Within LAK on r²SCAN geometries, a Zn atom (bonded to 4 O; 3.01 Å from the defect) at an O vacancy (charge +2; the missing O was bonded to 1 Ga and 3 Zn; nearest metals Zn at 2.0 Å, Zn at 2.4 Å, Zn at 2.6 Å, Ga at 2.6 Å and Zn at 3.0 Å) in amorphous Ga-Zn mixed oxide with a molar Ga-to-Zn ratio of 1:5 (remark: such values missed their lab check; a learned potential made the glass) is found to have a quadrupole coupling C_Q of ⁶⁷Zn of -24.4 MHz.

Within r2SCAN meta-GGA, a Zn atom (bonded to 5 O; to 4 O without the defect; 2.84 Å from the defect) at interstitial H (charge -1; as a hydroxyl; nearest metals Zn at 2.4 Å, In at 2.5 Å, Zn at 2.8 Å, Zn at 2.8 Å and Zn at 2.9 Å) in amorphous In-Zn mixed oxide with a molar In-to-Zn ratio of 2:1 (remark: such values missed their lab check; a learned potential made the glass; it may ionize in a larger cell; metals trap two of the electrons, and in HSE06 such forms are almost never as stable as charge +1; includes a lasting rearrangement of the glass) is found to have a quadrupole coupling C_Q of ⁶⁷Zn of -9.6 MHz and a field-gradient asymmetry η of 0.66.

A Zn atom (bonded to 5 O; 3.78 Å from the defect) at an O vacancy holding two H (charge +2; as one H on metal and a hydroxyl; the missing O was bonded to 2 Ga and 1 Zn; nearest metals Ga at 1.8 Å, Zn at 2.2 Å, Ga at 2.9 Å, Zn at 3.1 Å and Ga at 3.2 Å) in amorphous Ga-Zn mixed oxide with a molar Ga-to-Zn ratio of 1:1 was studied in HSE06 on r²SCAN geometries (remark: such values missed their lab check; a learned potential made the glass), where its quadrupole coupling C_Q of ⁶⁷Zn equals 18.8 MHz.

A Zn atom (with a share of the trapped electrons; neighbours O at 1.97, 1.98 and 2.09 Å; nearest metal Zn at 2.59 Å; 1.48 Å from the defect) at an O vacancy with one H 2.3 Å away (charge -1; as H on metal; the missing O was bonded to 1 In and 4 Zn; the metals nearest to the vacant site are Zn at 1.5 Å, Zn at 1.7 Å, Zn at 2.0 Å, Zn at 2.4 Å and In at 2.4 Å) in amorphous In-Zn mixed oxide with a molar In-to-Zn ratio of 1:5 was studied in LAK on r²SCAN geometries (remark: such values missed their lab check; a learned potential made the glass; it may ionize in a larger cell; metals trap two of the electrons, and in HSE06 such forms are almost never as stable as charge +1), where its quadrupole coupling C_Q of ⁶⁷Zn equals 14.8 MHz and its field-gradient asymmetry η equals 0.22.

A Zn atom (bonded to 4 O; 3.63 Å from the defect) at an O vacancy holding one H (charge -1; as H on metal; the missing O was bonded to 1 In and 3 Zn; nearest metals In at 1.7 Å, Zn at 1.9 Å, Zn at 2.0 Å, Zn at 2.2 Å and Zn at 3.1 Å) in amorphous In-Zn mixed oxide with a molar In-to-Zn ratio of 1:3 was studied in HSE06 on r²SCAN geometries (remark: such values missed their lab check; a learned potential made the glass; it may ionize in a larger cell; metals trap two of the electrons, and in HSE06 such forms are almost never as stable as charge +1; the sign means little, as η is near 1), where its quadrupole coupling C_Q of ⁶⁷Zn equals -20.5 MHz.

A Zn atom (bonded to 4 O and 1 H; to 4 O without the defect; 1.87 Å from the defect) at an O vacancy holding one H (charge -1; as H on metal; the missing O was bonded to 2 Ga and 1 Zn; nearest metals Ga at 1.7 Å, Zn at 1.9 Å, Ga at 2.5 Å, Zn at 3.2 Å and Ga at 3.3 Å) in a-InGaZnO (In:Ga:Zn = 1:3:6) was studied in LAK on r²SCAN geometries (remark: such values missed their lab check; a learned potential made the glass; it may ionize in a larger cell; metals trap two of the electrons, and in HSE06 such forms are almost never as stable as charge +1), where its quadrupole coupling C_Q of ⁶⁷Zn equals -25.5 MHz.

A Zn atom (bonded to 4 O; 3.74 Å from the defect) at an O vacancy holding one H (charge -1; as H on metal; the missing O was bonded to 1 In, 1 Ga and 2 Zn; nearest metals Ga at 1.9 Å, Zn at 2.1 Å, In at 2.4 Å, Zn at 2.6 Å and In at 3.3 Å) in a-InGaZnO (In:Ga:Zn = 1:1:4) was studied in HSE06 on r²SCAN geometries (remark: such values missed their lab check; a learned potential made the glass; it may ionize in a larger cell; metals trap two of the electrons, and in HSE06 such forms are almost never as stable as charge +1), where its quadrupole coupling C_Q of ⁶⁷Zn equals 16.2 MHz.

Within r2SCAN meta-GGA, a Zn atom (bonded to 4 O; 3.56 Å from the defect) at an O vacancy (charge +2; the missing O was bonded to 2 In and 1 Ga; nearest metals In at 2.2 Å, Ga at 2.8 Å, In at 3.0 Å, Zn at 3.2 Å and Ga at 3.3 Å) in a-InGaZnO (In:Ga:Zn = 1:3:2) (remark: such values missed their lab check; a learned potential made the glass) is found to have a quadrupole coupling C_Q of ⁶⁷Zn of 22.5 MHz and a field-gradient asymmetry η of 0.43.